DFT results

Within rev-vdW-DF2, CHCCHCCO* → CHCCHC* + CO* on Rh(100) is found to have a C-C distance in the transition state (breaking bond) of 1.69 Å, a magnitude of the transition state's imaginary frequency (rigid slab) of 353 cm-1, a net Bader charge on the adsorbate in the transition state of -0.80 e and a zero-point correction to the forward barrier of -0.08 eV.
Within rev-vdW-DF2, the surface step CH$_{3}$C(CH$_{2}$)CH$_{2}$* → CH$_{2}$CCH$_{2}$* + CH$_{3}$* on aluminum/copper-terminated η2-CuAl(001), cell axes b < c < a is found to have a C-C distance in the transition state (breaking bond) of 2.25 Å, a magnitude of the transition state's imaginary frequency (rigid slab) of 330 cm-1, a net Bader charge on the adsorbate in the transition state of -2.04 e and a zero-point correction to the forward barrier of -0.14 eV.